Calculated properties

r2SCAN+rVV10 run on C₂₈H₂₂Cl₄O₄ (space group P1̄) finished: n(Cl 3p) per atom summed over filled states = 5.1, occupied Cl 3p band center relative to the valence band maximum = -3.86 eV
r²SCAN run on CePd2Sn2 (space group P21/m) finished: n(Ce 5d) per atom summed over filled states = 2.0, centroid of the occupied Ce 5d PDOS (EF = 0) = -2.20 eV, n(Ce 4f) per atom summed over filled states = 1.2, centroid of the occupied Ce 4f PDOS (EF = 0) = -0.57 eV, n(Pd 4d) per atom summed over filled states = 9.3, centroid of the occupied Pd 4d PDOS (EF = 0) = -3.43 eV
r2SCAN+rVV10 run on LaY₅Te₆ (space group C2/m) finished: n(La 5d) per atom summed over filled states = 2.4, n(La 4f) per atom summed over filled states = 0.2, centroid of the occupied La 4f PDOS (EF = 0) = -2.01 eV, n(Y 4d) per atom summed over filled states = 2.2, n(Te 5s) per atom summed over filled states = 1.6, centroid of the occupied Te 5s PDOS (EF = 0) = -12.87 eV
r2SCAN+U run on In₃CrF₆ (space group R3̄) finished: n(In 5s) per atom summed over filled states = 1.6, occupied In 5s band center relative to the valence band maximum = -2.65 eV, n(In 5p) per atom summed over filled states = 0.7, occupied In 5p band center relative to the valence band maximum = -4.03 eV, n(Cr 3d) per atom summed over filled states = 3.9, occupied Cr 3d band center relative to the valence band maximum = -3.73 eV
r²SCAN run on Ir₂FeGa (space group P4/mmm) finished: n(Ir 5d) per atom summed over filled states = 8.1, centroid of the occupied Ir 5d PDOS (EF = 0) = -3.60 eV, n(Fe 3d) per atom summed over filled states = 6.4, centroid of the occupied Fe 3d PDOS (EF = 0) = -4.17 eV, n(Ga 4s) per atom summed over filled states = 1.1, centroid of the occupied Ga 4s PDOS (EF = 0) = -8.59 eV
r²SCAN run on Mg3Pt12Zn (space group P4/mmm) finished: n(Pt 5d) per atom summed over filled states = 9.1, centroid of the occupied Pt 5d PDOS (EF = 0) = -3.34 eV, n(Zn 3d) per atom summed over filled states = 10, centroid of the occupied Zn 3d PDOS (EF = 0) = -7.14 eV
r2SCAN+U run on KCu₂H₃S₂O₁₀ (space group C2/m) finished: n(S 3p) per atom summed over filled states = 1.2, occupied S 3p band center relative to the valence band maximum = -6.19 eV, n(O 2p) per atom summed over filled states = 5.0, occupied O 2p band center relative to the valence band maximum = -3.26 eV
r²SCAN run on Y₃Ni₇B₂ (space group R3̄m) finished: n(Y 4d) per atom summed over filled states = 2.3, centroid of the occupied Y 4d PDOS (EF = 0) = -2.72 eV, n(Ni 3d) per atom summed over filled states = 8.8, centroid of the occupied Ni 3d PDOS (EF = 0) = -2.39 eV, n(B 2p) per atom summed over filled states = 2.7, centroid of the occupied B 2p PDOS (EF = 0) = -4.40 eV
r²SCAN run on SrPd₅Ge₃ (space group Cmcm) finished: n(Pd 4d) per atom summed over filled states = 9.3, centroid of the occupied Pd 4d PDOS (EF = 0) = -3.38 eV, n(Ge 4s) per atom summed over filled states = 1.5, centroid of the occupied Ge 4s PDOS (EF = 0) = -9.00 eV, n(Ge 4p) per atom summed over filled states = 2.9, centroid of the occupied Ge 4p PDOS (EF = 0) = -3.50 eV
r2SCAN+U run on Fe2Ti3Sn(PO4)6 (space group P1) finished: n(Sn 5p) per atom summed over filled states = 0.9, occupied Sn 5p band center relative to the valence band maximum = -8.57 eV, n(P 3p) per atom summed over filled states = 1.0, occupied P 3p band center relative to the valence band maximum = -7.84 eV, n(O 2p) per atom summed over filled states = 5.0, occupied O 2p band center relative to the valence band maximum = -5.57 eV
r²SCAN run on CoMnCr2Se6 (space group R3) finished: n(Se 4p) per atom summed over filled states = 4.6, centroid of the occupied Se 4p PDOS (EF = 0) = -3.28 eV
r²SCAN run on Sc₂Co₂In (space group Immm) finished: n(Sc 3d) per atom summed over filled states = 1.9, centroid of the occupied Sc 3d PDOS (EF = 0) = -1.76 eV, n(Co 3d) per atom summed over filled states = 7.9, centroid of the occupied Co 3d PDOS (EF = 0) = -1.77 eV, n(In 5s) per atom summed over filled states = 1.3, centroid of the occupied In 5s PDOS (EF = 0) = -6.36 eV
r²SCAN run on LaCo₂SiP (space group I4mm) finished: n(La 5d) per atom summed over filled states = 2.4, centroid of the occupied La 5d PDOS (EF = 0) = -3.06 eV, n(La 4f) per atom summed over filled states = 0.2, centroid of the occupied La 4f PDOS (EF = 0) = -2.13 eV, n(Co 3d) per atom summed over filled states = 8.0, centroid of the occupied Co 3d PDOS (EF = 0) = -2.04 eV
r2SCAN+rVV10 run on C₁₀H₄BrFO₃ (space group P2₁2₁2₁) finished: n(C 2p) per atom summed over filled states = 2.5, occupied C 2p band center relative to the valence band maximum = -5.30 eV, n(H 1s) per atom summed over filled states = 0.7, occupied H 1s band center relative to the valence band maximum = -6.10 eV, n(O 2p) per atom summed over filled states = 4.3, occupied O 2p band center relative to the valence band maximum = -3.80 eV
r²SCAN run on Sr2Ir3ZnGa4 (space group P-4m2) finished: n(Ir 5d) per atom summed over filled states = 8.3, centroid of the occupied Ir 5d PDOS (EF = 0) = -2.45 eV, n(Zn 3d) per atom summed over filled states = 9.9, centroid of the occupied Zn 3d PDOS (EF = 0) = -7.71 eV, n(Ga 4s) per atom summed over filled states = 1.3, centroid of the occupied Ga 4s PDOS (EF = 0) = -6.86 eV
r²SCAN run on Pd2Au3Zn4 (space group C2/m) finished: n(Pd 4d) per atom summed over filled states = 9.6, centroid of the occupied Pd 4d PDOS (EF = 0) = -3.11 eV, n(Au 5d) per atom summed over filled states = 9.8, centroid of the occupied Au 5d PDOS (EF = 0) = -5.07 eV, n(Zn 3d) per atom summed over filled states = 10, centroid of the occupied Zn 3d PDOS (EF = 0) = -7.71 eV